r²SCAN run on LiBS₂O₈ in Pc finished: elastic constant (C46) = 0.3 GPa
r²SCAN run on Hf₄S in P2/c finished: elastic constant (C11) = 200 GPa, elastic constant (C12) = 80.2 GPa, elastic constant (C13) = 75.2 GPa, elastic constant (C22) = 222 GPa, elastic constant (C23) = 77.1 GPa, elastic constant (C33) = 210 GPa
r²SCAN run on AuCa₂Si₂ in C2/m finished: elastic constant (C46) = 9.5 GPa
r²SCAN run on Ti₄CAs₂N in P-3m1 finished: elastic constant (C11) = 272 GPa, elastic constant (C12) = 136 GPa, elastic constant (C13) = 135 GPa, elastic constant (C33) = 330 GPa, elastic constant (C44) = 161 GPa, elastic constant (C14) = -1.0 GPa
r²SCAN+rVV10 run on NbSe₂Br₂ in P-1 finished: elastic constant (C44) = 6.5 GPa, elastic constant (C55) = 8.2 GPa, elastic constant (C66) = 40.6 GPa, elastic constant (C14) = -1.0 GPa, elastic constant (C15) = -1.3 GPa, elastic constant (C16) = 0.7 GPa
r²SCAN+rVV10 run on InCl in Cmcm finished: elastic constant (C11) = 24.4 GPa, elastic constant (C12) = 14.0 GPa, elastic constant (C13) = 22.0 GPa, elastic constant (C22) = 29.6 GPa, elastic constant (C23) = 15.2 GPa, elastic constant (C33) = 33.8 GPa
r²SCAN run on Al₉Mg₄CuSi₉O₃₆ in P2 finished: elastic constant (C11) = 207 GPa, elastic constant (C12) = 93.4 GPa, elastic constant (C13) = 88.4 GPa, elastic constant (C22) = 189 GPa, elastic constant (C23) = 89.2 GPa, elastic constant (C33) = 216 GPa
r²SCAN+rVV10 run on SbAsSe₃ in P2₁/m finished: elastic constant (C44) = 7.3 GPa, elastic constant (C55) = 12.0 GPa, elastic constant (C66) = 9.4 GPa, elastic constant (C15) = 6.2 GPa, elastic constant (C25) = 1.9 GPa, elastic constant (C35) = 0.2 GPa
r²SCAN+U run on FeH₂P₃O₁₀ in P2₁/c finished: elastic constant (C11) = 80.0 GPa, elastic constant (C12) = 20.7 GPa, elastic constant (C13) = 8.3 GPa, elastic constant (C22) = 86.8 GPa, elastic constant (C23) = 13.8 GPa, elastic constant (C33) = 69.5 GPa
r²SCAN run on CrSrO₄ in I4₁/amd finished: elastic constant (C11) = 126 GPa, elastic constant (C12) = 16.2 GPa, elastic constant (C13) = 38.8 GPa, elastic constant (C33) = 180 GPa, elastic constant (C44) = 26.1 GPa, elastic constant (C66) = 1.9 GPa
r²SCAN+rVV10 run on C₁₂H₃₈B₄N₂O₆ in P-1 finished: elastic constant (C45) = -0.6 GPa, elastic constant (C46) = -0.1 GPa, elastic constant (C56) = 0.8 GPa
r²SCAN+U run on Mn5(HPO4)2(PO4)2·4H2O in C2/c finished: elastic constant (C46) = -5.9 GPa
r²SCAN+rVV10 run on C₁₆H₁₂CoN₈ in P-1 finished: elastic constant (C24) = 17.3 GPa, elastic constant (C25) = 8.6 GPa, elastic constant (C26) = 19.3 GPa, elastic constant (C34) = 9.8 GPa, elastic constant (C35) = 8.5 GPa, elastic constant (C36) = 8.7 GPa
r²SCAN run on Mg2Pd3P2 in C2/m finished: elastic constant (C44) = 29.3 GPa, elastic constant (C55) = 42.2 GPa, elastic constant (C66) = 39.8 GPa, elastic constant (C15) = -3.1 GPa, elastic constant (C25) = 4.0 GPa, elastic constant (C35) = 33.7 GPa
r²SCAN run on Ag₄BaSe₃ in Cmcm finished: elastic constant (C44) = 8.7 GPa, elastic constant (C55) = 1.7 GPa, elastic constant (C66) = 11.4 GPa
r²SCAN+U run on Sr2LaWO6 in P-1 finished: elastic constant (C44) = 53.6 GPa, elastic constant (C55) = 42.6 GPa, elastic constant (C66) = 65.4 GPa, elastic constant (C14) = 0.5 GPa, elastic constant (C15) = 6.3 GPa, elastic constant (C16) = -1.1 GPa
r²SCAN+U run on CoAs₂Te₂O₁₀ in P-1 finished: elastic constant (C44) = 71.0 GPa, elastic constant (C55) = 69.4 GPa, elastic constant (C66) = 54.5 GPa, elastic constant (C14) = 17.5 GPa, elastic constant (C15) = 0.8 GPa, elastic constant (C16) = 6.5 GPa
r²SCAN+U run on CoCaSrF₆ in P-31c finished: elastic constant (C11) = 106 GPa, elastic constant (C12) = 59.9 GPa, elastic constant (C13) = 54.8 GPa, elastic constant (C33) = 63.8 GPa, elastic constant (C44) = 37.8 GPa, elastic constant (C15) = 7.7 GPa
r²SCAN run on Cu2AlSe2S in Cc finished: elastic constant (C46) = -7.7 GPa
r²SCAN run on AlAgSiS₄ in I-4 finished: elastic constant (C11) = 65.6 GPa, elastic constant (C12) = 23.3 GPa, elastic constant (C13) = 40.2 GPa, elastic constant (C33) = 62.5 GPa, elastic constant (C44) = 27.1 GPa, elastic constant (C66) = 22.6 GPa
r²SCAN+U run on Au₂NiF₈ in P2₁/c finished: elastic constant (C44) = 19.1 GPa, elastic constant (C55) = 36.2 GPa, elastic constant (C66) = 9.6 GPa, elastic constant (C15) = -0.6 GPa, elastic constant (C25) = -1.2 GPa, elastic constant (C35) = 8.7 GPa
r²SCAN run on Ga₂ZnBaSi in Imm2 finished: elastic constant (C11) = 102 GPa, elastic constant (C12) = 36.2 GPa, elastic constant (C13) = 38.7 GPa, elastic constant (C22) = 101 GPa, elastic constant (C23) = 39.8 GPa, elastic constant (C33) = 106 GPa
r²SCAN+rVV10 run on ZrMnSe₃ in P2₁/m finished: elastic constant (C11) = 74.1 GPa, elastic constant (C12) = 23.8 GPa, elastic constant (C13) = 36.7 GPa, elastic constant (C22) = 104 GPa, elastic constant (C23) = 26.1 GPa, elastic constant (C33) = 102 GPa
r²SCAN run on Cu₃GeSe₃S in Cm finished: elastic constant (C46) = -0.2 GPa